Calculated properties

Compound, Symmetry, Case, Method, Remark, Substitution energy E_sub [eV]
HgZn2Sn3P6, P-4m2, "In substituting for Sn (site 2 of 2), 1 in 6", SevenNet-0+D3(BJ) (machine-learned potential), -, 0.31
HfZrN2, P4/mmm, "C substituting for N (next to 2 Hf and 4 Zr), under +1% of biaxial strain in the (001) plane, 1 in 16", SevenNet-l3i5 (machine-learned potential), -, 1.41
KAu4Sn2, "I4/mcm, #140", "substitutional Rb impurity at the K site, substitution level 1/4", r2SCAN+rVV10, doubtful: it includes the strain energy of another functional's geometry, 0.07
MgRh2O4, I41/amd, "Ru substituting for Rh, 1 in 8", DFT-PBEsol, -, 0.44
K2Sn2O3, I213, "Ge-for-Sn substitution (Ge_Sn), 1 out of 8", SevenNet-l3i5 (machine-learned potential), -, -0.05
fcc Pd, -, "Pt at a substitutional site (Pt_Pd), 1 out of 27", PET-OMat-S (machine-learned potential), -, -0.13
PbFCl, Pmmn, "O-for-F substitution (O_F), (100)-oriented, in-plane biaxial strain of -2%, 1 of 8 sites doped", DFT-PBE, doubtful: it includes the strain energy of another functional's geometry, 3.61
delta-WN, P-6m2, "Nb substituting for W, 1 in 18", PET-MAD-S 1.6 (machine-learned potential), -, -2.29
β-GaS, P63/mmc, "Cd substituting for Ga, under -2.25% of biaxial strain in the (0001) plane, 1 in 16", DFT (LDA), doubtful: it includes the strain energy of another functional's geometry, 1.61
CsCl-type SiRu, -, "Hf-for-Si substitution (Hf_Si), 1 out of 16", DFT-PBE, doubtful, -0.13
AgGaTe2, I-42d, "Al-for-Ga substitution (Al_Ga), 1 out of 8", DFT (r2SCAN), -, -0.38
ordered Sn0.4Ge0.6, Cm, "In-for-Ge substitution (In_Ge) (site 6 of 6), 1 out of 18", PET-OMat-S (machine-learned potential), -, 0.40
TiNbCuAl5, P4/mmm, "Ta-for-Nb substitution (Ta_Nb), 1 out of 4", PET-MAD-S 1.6 (machine-learned potential), -, 0.36
rock salt TiN, -, "vanadium-for-Ti substitution, 1 out of 16", DFT-PBEsol, -, 1.49
CrTiN2, R-3m, "W substituting for Ti, 1 in 7", PET-OMat-S (machine-learned potential), -, 3.68
zinc blende BAs, -, "P-for-As substitution (P_As), 1 out of 27", DFT (r2SCAN), -, -0.67
cubic SnP, -, "Bi-for-Sn substitution (Bi_Sn), 1 out of 16", PET-OMat-S (machine-learned potential), -, 0.34
ScInN2, P-3m1, "Ge substituting for In (site 2 of 2), 1 in 9", PET-OMat-S (machine-learned potential), -, 0.32
Ti3MoSi4, Pmmm, "Nb-for-Mo substitution (Nb_Mo), at a (010) biaxial strain of -1.5% (ordered structure's axes), site fraction 1/4", RPBE, doubtful: it includes the strain energy of another functional's geometry, -0.28
C, Fmmm, "P at a substitutional site (P_C), 1 out of 48", SCAN, doubtful: it includes the strain energy of another functional's geometry, 3.51
Zr2Si, I4/mcm, "Zn-for-Si substitution (Zn_Si), 1 out of 8", DFT-PBEsol, -, 2.09
YScPt2Bi2, P-4m2, "Sb-for-Bi substitution (Sb_Bi) (site 2 of 2), 1 out of 8", PET-MAD-S 1.6+D3(BJ) (machine-learned potential), -, -0.69
Hf2NbCN2, P3m1, "Mo-for-Hf substitution (Mo_Hf) (next to 6 N), 1 out of 8", PET-OMat-S (machine-learned potential), -, 3.04
Lu8Te, P-62m, "La-for-Lu substitution (La_Lu) (13-fold site), 1 out of 24", DFT (r2SCAN), -, 0.32